Simulation summary

At the r²SCAN level, Ti interstitial in a-AlN (mean over cells' lowest sites) (remark: not checked against measurements; a learned potential made the glass) shows a (2+/4+) defect level above the top of the valence band of 0.74 eV.

According to HISS, a Mo_Ga center in beta-Ga2O3 (on the Ga site with 4 O neighbours at a mean 1.84 Å, net spin 0 μB at charge +3 and 1 μB at charge +2, in a metastable form at charge +2) (remark: this method missed its lab check) has a (2+/3+) defect level above the top of the valence band of 2.11 eV and a (2+/3+) defect level below the bottom of the conduction band of 3.28 eV.

At the HSE level, Si_Ge in a puckered GeS single layer without substrate (remark: such values missed their lab check) shows a (0/+) defect level above the top of the valence band of 0.16 eV, a (0/+) defect level below the bottom of the conduction band of 2.30 eV and a (+1/0) charge transition level relative to the vacuum level of -5.44 eV.

According to r2SCAN+rVV10 with HSE06 band edges, a Re_Al center in AlSb (remark: spin-orbit coupling matters here, and is left out; less sure for a partly filled d or f shell; a charge may not be stable) has a (+/2+) defect level above the top of the valence band of 0.06 eV and a (+/2+) defect level below the bottom of the conduction band of 1.70 eV.

At the r2SCAN+rVV10 with HSE06 band edges level, a F_i center in Al2SbAs in P-4m2, tetragonal (an ordered alloy) (remark: not converged with the cell's size; a lower state may be missing; spin-orbit coupling matters here, and is left out; a charge may not be stable) shows a (0/+) defect level above the top of the valence band of 0.04 eV and a (0/+) defect level below the bottom of the conduction band of 1.29 eV.

At the DD-RSH-CAM + a hydrogenic model with r2SCAN's band mass level, Se on P's site in Ga3AlP4 in P-43m (an ordered alloy) (remark: this method missed its lab check) shows a (0/+) defect level above the top of the valence band of 2.33 eV and a (0/+) defect level below the bottom of the conduction band of 0.04 eV.

According to r2SCAN with HSE06 band edges, a Si_N center in YAl3N4 in Cm, monoclinic (an ordered alloy, on the 2a site with 4 Al neighbours at a mean 2.02 Å) (remark: a lower state may be missing; an unsure finite-size correction; the host's gap may be too narrow; this method missed its lab check) has a (2+/4+) defect level above the top of the valence band of 1.67 eV and a (2+/4+) defect level below the bottom of the conduction band of 2.04 eV.

According to HSE, Bi substituting for Al in monoclinic Al7BN8 in Cm (atomically ordered alloy, substitution at the 4b Wyckoff site, 4 neighbouring N atoms, average site–N distance 1.88 Å) (remark: spin-orbit coupling matters here, and is left out; a charge may not be stable; the carriers may be the host's own; the host's gap may be too narrow) has a (2-/-) defect level above the top of the valence band of 4.57 eV and a (2-/-) defect level below the bottom of the conduction band of 0.47 eV.

According to DD-RSH-CAM, a Si_i center in rhombohedral BaTiO3 (remark: a lower state may be missing; this method missed its lab check) has a (2+/4+) defect level above the top of the valence band of 3.45 eV and a (2+/4+) defect level below the bottom of the conduction band of 1.74 eV.

According to G0W0@r2SCAN + r2SCAN+rVV10 relaxation energies, a Pb_Ga center in GaAlSb2 in P-4m2, tetragonal (an ordered alloy) (remark: not converged with the cell's size; spin-orbit coupling matters here, and is left out; not checked against measurements) has a (0/+) defect level above the top of the valence band of 0.91 eV.

According to r²SCAN, a Be_Zr center in monoclinic ZrO2 (net spin 0 μB at charge 0 and 1 μB at charge -1, in a metastable form at charge -1) (remark: it has rearranged away from the named sites; the same atoms are lower as another defect; one charge is never the lowest (negative U); this method missed its lab check) has a (-/0) defect level above the top of the valence band of 1.09 eV and a (-/0) defect level below the bottom of the conduction band of 3.07 eV.

At the DD-RSH-CAM level, Ba on Hf's site in monoclinic HfO2 in P21/c (remark: a charge may not be stable) shows a (-/0) defect level above the top of the valence band of 2.21 eV.

According to r2SCAN with HSE06 band edges, a Cd_Si center in Si2CN4 in Aea2, orthorhombic (remark: an unsure finite-size correction; the carriers may be the host's own; a charge may not be stable; the host's gap may be too narrow) has a (4-/2-) defect level above the top of the valence band of 5.07 eV and a (4-/2-) defect level below the bottom of the conduction band of 0.70 eV.

According to HISS, an Ag_In center in bixbyite In2O3 in Ia-3, cubic (on the In site with 6 O neighbours at a mean 2.19 Å, net spin 1 μB at charge +1 and 0 μB at charge 0, in a metastable form at charge +1) (remark: this method missed its lab check) has a (0/+) defect level above the top of the valence band of 1.02 eV and a (0/+) defect level below the bottom of the conduction band of 2.52 eV.

At the r2SCAN with HSE06 band edges level, a Pt_Sc center in ScAl7N8 in Cm, monoclinic (an ordered alloy) (remark: spin-orbit coupling matters here, and is left out; less sure for a partly filled d or f shell; the host's gap may be too narrow) shows a (+/2+) defect level above the top of the valence band of 1.20 eV, a (+/2+) defect level below the bottom of the conduction band of 4.15 eV, a (0/+) defect level above the top of the valence band of 2.00 eV, a (0/+) defect level below the bottom of the conduction band of 3.35 eV, a (-/0) defect level above the top of the valence band of 3.12 eV and a (-/0) defect level below the bottom of the conduction band of 2.23 eV.

At the r2SCAN+rVV10 with HSE06 band edges level, a Sb_Se center in Ge4Se3S in P-1, triclinic (an ordered alloy, on the 2i site with 3 Ge neighbours at a mean 2.57 Å) (remark: this method missed its lab check) shows a (-/0) defect level above the top of the valence band of 0.21 eV and a (-/0) defect level below the bottom of the conduction band of 1.25 eV.

According to r2SCAN with HSE06 band edges, an In_La center in hexagonal La2O3 (remark: r2SCAN misplaces the host's 4f levels; the carriers may be the host's own; a charge may not be stable; the host's gap may be too narrow; the carriers probably lie mostly on the host's atoms) has a (0/2+) defect level above the top of the valence band of 1.08 eV and a (0/2+) defect level below the bottom of the conduction band of 4.21 eV.

At the G0W0@r2SCAN + r2SCAN relaxation energies level, Bi on Mg's site in MgAl2O4 spinel in Fd-3m (remark: spin-orbit coupling matters here, and is left out; the host's gap may be too narrow; not converged with the cell's size; not checked against measurements) shows a (+/2+) defect level above the top of the valence band of 2.18 eV, a (0/+) defect level above the top of the valence band of 6.70 eV and a (-/0) defect level above the top of the valence band of 7.34 eV.

At the HSE level, a F_i center in CaF2 in Fm-3m, cubic (net spin 0 μB at charge +1 and 1 μB at charge 0) (remark: the spin is unsure; may be a broken-symmetry spin state) shows a (0/+) defect level above the top of the valence band of 0.77 eV and a (0/+) defect level below the bottom of the conduction band of 8.67 eV.

According to HSE, a Hf_Ga center in GaP (in its lowest form at each charge) (remark: not checked against measurements) has a (-/0) defect level above the top of the valence band of 2.11 eV, a pressure coefficient of the (0/-1) transition level relative to the valence band maximum of -6 meV/GPa and a pressure coefficient of E_C − ε(0/-1) of -14 meV/GPa.

According to HSE, Cr on Mo's site beside a vacancy of Se in free-standing monolayer 2H-MoSe2 (remark: a charge is only barely stable; such values missed their lab check) has a (0/+) defect level above the top of the valence band of 0.11 eV, a (0/+) defect level below the bottom of the conduction band of 1.86 eV and a (+1/0) charge transition level relative to the vacuum level of -5.61 eV.

According to DD-RSH-CAM, Re on Hf's site in HfZrO4 in Cmmm (remark: spin-orbit coupling matters here, and is left out; less sure for a partly filled d or f shell) has a (2+/3+) defect level above the top of the valence band of 2.10 eV, a (2+/3+) defect level below the bottom of the conduction band of 4.42 eV, a (+/2+) defect level above the top of the valence band of 2.61 eV, a (+/2+) defect level below the bottom of the conduction band of 3.91 eV, a (0/+) defect level above the top of the valence band of 2.96 eV and a (0/+) defect level below the bottom of the conduction band of 3.56 eV.

According to DD-r2SCAN, C_N-Ca_Al in AlN (in its lowest form at each charge) (remark: the pair may not be bound; not checked against measurements) has a (2-/-) defect level above the top of the valence band of 3.92 eV, a pressure coefficient of the (-1/-2) transition level relative to the valence band maximum of 8 meV/GPa and a pressure coefficient of E_C − ε(-1/-2) of 36 meV/GPa.

At the DD-PBE0 on r2SCAN geometries level, Rh interstitial in a-LaAlO3 (mean over cells' lowest sites) (remark: not checked against measurements; a learned potential made the glass) shows a (2+/3+) defect level above the top of the valence band of 2.06 eV, a (+/2+) defect level above the top of the valence band of 2.84 eV and a (-/+) defect level above the top of the valence band of 4.12 eV.